Calculated properties

(110)-oriented silicon with hydrogen surface termination outside the reaction site, band of the Si-Cl stretch of Cl bonded to Si (one mode per cell) at the reacting site before the step SiH2Cl* → SiH* + HCl(g) (at two bonded surface atoms (Ge-SiH2Cl and Ge-H)), simulation cell of 1.3 nm² / rev-vdW-DF2 / harmonic wavenumber: 506 cm-1